Simulation summary

HSE06+D3 run on YFBr2 (P6_3/mmc, no. 194) finished: calculated Eg^dir = 5.115 eV
DFT (PBEsol) run on Zr-V-Al-Ga compound Zr4V4Al3Ga (Amm2, no. 38) finished: lowest zone-center optical phonon frequency (negative if imaginary) = 45.10 cm⁻¹
HISS+SOC run on Ba-Sr-Al compound BaSr3Al8 (P3m1, no. 156), cell parameters taken from BaCa3Al8 finished: calculated energy band gap = 0.00 eV
r²SCAN+SOC run on Ta-Ag-Al compound TaAgAl (P4/nmm, no. 129) finished: near-Fermi-level density of states (DOS, window half-width ≈ 0.2 eV) = 0.433 states/eV per atom
r²SCAN+rVV10 run on CdFe2SiP (I4mm, no. 107) finished: formation energy = -0.04 eV/atom
hybrid DFT (HSE06) run on GaB4As4Sb (Imm2, no. 44), cell parameters taken from GaB4P4Sb finished: calculated energy band gap = 0.44 eV
r²SCAN+SOC run on palladium germanide Pd2Ge (P4/nmm, no. 129) finished: near-Fermi-level density of states (DOS, window half-width ≈ 0.2 eV) = 0.173 states/eV per atom, relative energy E_rel (reference: P-62m structure) = 47.55 meV per atom
DFT (r2SCAN) run on NaGeO6I (P312), -3% biaxial strain in the (0001) plane, other dimensions held finished: E_strained − E_unstrained = 26.27 meV per atom, direction-averaged in-plane stress σip (positive for tension) = -11.95 GPa
PET-OMat-S (machine-learned potential) run on Sc2S2Te (P-3m1) (remark: without LO-TO splitting) finished: ω_max(Γ) = 300 cm⁻¹
SCAN run on Ta-Mn compound TaMn2 (I4/mmm, no. 139) finished: calculated energy band gap = 0.00 eV
DFT (PBEsol) run on NaFe2IO6 (R3) finished: Voigt–Reuss–Hill shear modulus = 25.09 GPa, Young's modulus E in the Hill approximation = 67.56 GPa, C11 = 159.3 GPa, C12 = 88.67 GPa, C13 = 28.30 GPa
CAM-B3LYP run on rubidium scandium oxide RbScO2 (P6_3/mmc, no. 194), uniaxial [1-100] strain of -2% finished: calculated energy band gap = 8.14 eV
DFT (r2SCAN) run on NiSiO3 (R-3, no. 148) finished: lowest zone-center optical phonon frequency (negative if imaginary) = 205.3 cm⁻¹
DFT (r2SCAN) run on Mg2SSe (I-42d), -1% biaxial strain in the (001) plane finished: atomic volume = 24.1 Å³/atom
DFT (PBEsol) run on BeZn4S4Te (R3m, no. 160), uniaxial [11-20] strain of -2.4% (remark: without LO-TO splitting) finished: ω_max(Γ) = 586 cm⁻¹
DFT (PBEsol) run on rubidium zinc arsenide RbZnAs (P6_3/mmc, no. 194), cell parameters taken from KZnAs finished: lowest zone-center optical phonon frequency (negative if imaginary) = 55.99 cm⁻¹
r²SCAN0 run on Al4P2AsSb (R3m, no. 160), under 4 GPa finished: calculated energy band gap = 1.48 eV
DFT (r2SCAN) run on KSrTlCl6 (P312) finished: formation energy = -1.83 eV/atom
PET-MAD-S 1.6 (machine-learned potential) run on CaInSiH (P3m1), on the lattice of CaInGeH finished: lowest zone-center optical phonon frequency (negative if imaginary) = 118.9 cm⁻¹
rVV10 run on Sn2Zn3SeTe4 (R-3m, no. 166) (remark: without LO-TO splitting) finished: ω_max(Γ) = 140 cm⁻¹
DFT (r2SCAN) run on cadmium tin selenide Cd5Sn3Se8 (R-3m, no. 166) (remark: without LO-TO splitting) finished: ω_max(Γ) = 155 cm⁻¹
hybrid DFT (HSE06) run on Ca-Al-Ni compound CaAlNi4 (F-43m, no. 216), cell parameters taken from CaMgNi4 finished: near-Fermi-level density of states (DOS, window half-width ≈ 0.2 eV) = 0.478 states/eV per atom
HISS run on KCO3 (R-3c, no. 167) finished: calculated energy band gap = 0.00 eV
rVV10 run on GeIn4STe6 (P-3m1) finished: calculated energy band gap = 0.00 eV
DFT (PBEsol) run on TlRbBi2S4 (C2) finished: bulk modulus B0 = 19 GPa
DFT (PBEsol) run on MgCd3Te2SSe (Pm, no. 6) finished: formation energy = -0.62 eV/atom
DFT (PBEsol) run on rubidium palladium selenide Rb2PdSe2 (Immm, no. 71) finished: lowest zone-center optical phonon frequency (negative if imaginary) = 53.58 cm⁻¹, direction-averaged optical dielectric constant = 6.460, static refractive index n(0) averaged over directions = 2.542
PET-OMat-S (machine-learned potential) run on tantalum iridium silicide TaIrSi (F-43m, no. 216) finished: polycrystalline longitudinal elastic wave velocity vl = 4.913 km s⁻¹, polycrystalline transverse sound velocity = 2.433 km s⁻¹, elastic-constant Debye temperature TD = 312.7 K
PET-MAD-S 1.6 (machine-learned potential) run on SnGe7C4 (P3m1, no. 156), uniaxial [11-20] strain of +0.5% finished: E_strained − E_unstrained = 0.219 meV per atom, uniaxial stress (+ tensile, − compressive) = 0.915 GPa
LAK run on Be2PAt (I-42d) finished: calculated Eg^dir = 2.007 eV
hybrid DFT (HSE06) run on lanthanum aluminum hydride LaAlH6 (Fm-3m, no. 225) finished: atomic volume = 15.9 Å³/atom
hybrid DFT (HSE06) run on Sr5MgS6 (C2/m) finished: lowest zone-center optical phonon frequency (negative if imaginary) = 83.83 cm⁻¹